Simulation summary

[PBEsol+DMFT] K3CrH6 (space group Fm-3m), neutral Cr interstitial, 40-atom cell: maximum PM-phase persistent d-shell moment = 4.302 μ_B, largest instantaneous d-shell magnetic moment = 4.376 μ_B
[PBEsol+DMFT] V2Ga, (110) film, about 11 Å thick, with Sn for the outermost Ga: maximum PM-phase persistent d-shell moment = 0.789 μ_B, largest instantaneous d-shell magnetic moment = 2.072 μ_B, quasiparticle mass enhancement 1/Z = 1.663
[PBEsol+DMFT] LaYRhCu (space group F4̄3m, cubic): maximum PM-phase persistent d-shell moment = 0.037 μ_B, largest instantaneous d-shell magnetic moment = 1.197 μ_B, quasiparticle mass enhancement 1/Z = 1.027
[PBEsol+DMFT] LaNiO₃ (space group R3̄c, rhombohedral), yttrium-on-lanthanum substitution, 1/8 substitution: maximum PM-phase persistent d-shell moment = 0.639 μ_B, largest instantaneous d-shell magnetic moment = 1.377 μ_B